Simulation summary

r2SCAN + Boltzmann transport with a constant mean free path predicts that orthorhombic Tl2Mg5 (Ibam) (r2SCAN structure, axes c < a < b) (remark: this method missed its lab check; the bands' parts of the mean Hall coefficient nearly cancel, so unequal scattering could change even its sign) has an ordinary weak-field Hall coefficient at 295 K (negative if electron-like) (field along a) of -1.81 ×10⁻¹⁰ m³/C, an ordinary weak-field Hall coefficient at 295 K (negative if electron-like) (field along b) of -0.918 ×10⁻¹⁰ m³/C, an ordinary weak-field Hall coefficient at 295 K (negative if electron-like) (field along c) of 1.72 ×10⁻¹⁰ m³/C and an ordinary weak-field Hall coefficient at 295 K (negative if electron-like) (averaged over directions) of -0.334 ×10⁻¹⁰ m³/C.
transition-state theory on optB88-vdW//r2SCAN+rVV10 predicts that the reaction Zr(NMe2)4 → C8H23N4Zr* + H* (by C-H scission; Zr(NMe2)4 = tetrakis(dimethylamido)zirconium) at a full inhibitor layer of aniline (bound by aniline → C6H6N* + ½ H2; 2.0 per nm²) on clean (110) facet of W (1.48 nm² cell, gas at 10 Pa) (remark: not checked against measurements; its electronic state is in doubt; with estimated vibrations) has a Arrhenius activation energy of the reaction from the adsorbed state (250 °C) of 0.44 eV and a log10 of the rate constant of the reaction from the adsorbed state in s⁻¹ (250 °C) of 3.7.
HSE06 predicts that Rh on Mo's site in free-standing monolayer 2H-MoSe2 (remark: a hybrid suits the metal reservoir poorly; a lower bound, as the guest's own compounds aren't counted; not checked against measurements) has a formation energy when neutral (Mo-rich, with Rh from fcc Rh) of 2.82 eV and a formation energy when neutral (Se-rich, with Rh from fcc Rh) of 0.51 eV.
ωB97X-D3(BJ) gives the homogeneous gas-phase protolytic reaction between InF3 and CH3OH producing In(CH3O)F2 and HF a In-F distance (reacting bond in the first reactant) of 1.92 Å, a In-F Mayer bond order (reacting bond in the first reactant) of 0.91, a Hirshfeld charge on the In in the first reactant of 0.99 e, a H-O distance (reacting bond in the second reactant) of 0.96 Å and a H-O Mayer bond order (reacting bond in the second reactant) of 0.98.
rev-vdW-DF2 gives MoOCp adsorbed on Mo(321) (remark: this method missed its lab check) a formation energy (against Mo(s), CH4(g), H2O(g) and H2(g)) of 1.99 eV.
PBE0-D3(BJ)//ωB97X-D3(BJ) predicts that gaseous SbClBr⁻ (triplet, anion of: bromochloroantimony) (remark: a ground state's spin is unsure) has an electronic energy of the singlet relative to the triplet of 0.06 eV.
r2SCAN with semicore states gives an In atom (bonded to 6 O at 2.07 to 2.27 Å) in a-InGaO (In:Ga = 1:1) (defect-free, quenched sample 2) (remark: such values missed their lab check, which had only other elements; a learned potential made the glass) a quadrupole coupling C_Q of ¹¹⁵In of -209 MHz.
RPA@PBEsol//r2SCAN+rVV10 predicts that HF on Ge(100)-(2×1) with each dimer atom capped by a single H (coverage 0.78 per nm², intact) (remark: not checked against measurements) has an adsorption energy (negative if bound) of -0.12 eV.
PBEsol gives Cu_4/m-ZrO2(-111) (clean surface) (lowest form found, unreacted with the surface) (remark: the same calculation in r2SCAN+rVV10 missed its lab check) a binding energy per atom against isolated adatoms (positive if bound) of 1.24 eV, an energy to detach one atom as an isolated adatom of 2.00 eV, an energy per atom relative to the bulk metal of 1.39 eV, a binding energy per atom against free atoms (positive if bound) of 2.68 eV and an energy to split into adsorbed clusters of 2 and 2 atoms of 1.08 eV.
LC-ωPBE-D3(BJ)/SMD//B3LYP-D4 gives In(OH)2(H2O)–OIn(OH)2(H2O) + H2O (aqueous In–O cleavage, In2O3 cluster model) (3 further explicit waters, in pure water, hydrolysis) (remark: this method missed its lab check; includes the metal's uptake of water; the metal may hold too few waters; forms with a further bridge, which can be much lower, were left out) a Gibbs energy of the reactant complex relative to the separated reactants (25 °C) of -37.8 kJ/mol, a Gibbs energy of the transition state relative to the separated reactants (In-O breaks, 25 °C) of 1.8 kJ/mol and a Gibbs energy of the product complex relative to the separated reactants (25 °C) of -0.9 kJ/mol.
r2SCAN+rVV10 predicts that wurtzite GaN alloyed with Mg and Si at 8.33% and 8.33% of the cation sites, respectively (stress-free, one quasi-random Ga40Mg4Si4N48 cell, lowest unconstrained path found for polarization reversal in 48 formula units) has a volume per cation site (at the transition state) of 22.96 Å³, a c/a ratio (at the transition state) of 1.645 and a calculated band gap (at the transition state) of 2.2 eV.
DD-RSH-CAM predicts that the point defect Co_i in zinc blende aluminium phosphide (remark: a lower state may be missing; this method missed its lab check on levels) has a zero phonon line (electron capture at charge +2) of 1.56 eV, a relaxation energy (electron capture at charge +2) of 0.48 eV, an emission peak if radiative (electron capture at charge +2) of 1.07 eV and an emission width at 300 K (electron capture at charge +2) of 0.39 eV.
transition-state theory on HSE06-D3(BJ)//r2SCAN+rVV10 gives the reaction C2H4(g) → C2H4* (addition to dangling bonds; one C atom bonds to each site) at an atom of a step's edge and the lower terrace's nearest (bare C and bare Si) on 4H-SiC(0001) with bilayer-height steps and H termination away from the reaction site (2.62 nm² cell) (remark: r2SCAN+rVV10 missed its lab check on barriers) a log10 of the rate of crossing the barrier in s⁻¹ (from the gas at 1 Torr, per free site, 1100 °C) of 3.6, a log10 of the rate of crossing the barrier in s⁻¹ (from the gas at 1 Torr, per free site, 1350 °C) of 3.6 and a log10 of the rate of crossing the barrier in s⁻¹ (from the gas at 1 Torr, per free site, 1600 °C) of 3.6.
HSE06 predicts that N on O's site next to interstitial F in monoclinic HfO2 (P21/c) (charge -1, spin 1/2, on the O site with 3 Hf at a mean 2.08 Å, about C1 symmetry, nucleus: O with 4 Hf at 2.12 to 2.29 Å, 2.65 Å from the atom with the most spin) (remark: this charge is never the stable one) has a principal ¹⁷O hyperfine value (smallest in size) of -9.20 MHz, a principal ¹⁷O hyperfine value (middle in size) of -9.33 MHz, a principal ¹⁷O hyperfine value (largest in size) of -20.5 MHz and a core-polarization part of the isotropic ¹⁷O hyperfine coupling of 2.69 MHz.
r²SCAN predicts that the 36 In atoms in a-InZnO (In:Zn = 1:1) (defect-free, quenched sample 2) (remark: such values missed their lab check, which had only other elements; a learned potential made the glass) has a mean size of the quadrupole coupling C_Q of ¹¹⁵In (over all) of 205 MHz, a mean size of the quadrupole coupling C_Q of ¹¹⁵In (over the 17 bonded to 5 O) of 217 MHz and a mean size of the quadrupole coupling C_Q of ¹¹⁵In (over the 17 bonded to 6 O) of 186 MHz.
PBE0-D3(BJ)//ωB97X-D3(BJ) predicts that gaseous FeBr2(CO)4⁺ (doublet, cation of: dibromotetracarbonyliron) has an electronic energy of the quartet relative to the doublet of 0.55 eV.